DD-RSH-CAM run on ordered Mg0.5Zn0.5O (No. 26), platinum at the zinc position (PtZn), ordered phase of the alloy finished: shortest Pt–O bond length, q = +3 = 1.87 angstrom, magnitude of the Pt displacement from its lattice site for defect charge +3 = 0.30 angstrom, shortest Pt–O bond length, q = +2 = 2.00 angstrom, magnitude of the Pt displacement from its lattice site for defect charge +2 = 0.28 angstrom, shortest Pt–O bond length, q = +1 = 2.04 angstrom, magnitude of the Pt displacement from its lattice site for defect charge +1 = 0.36 angstrom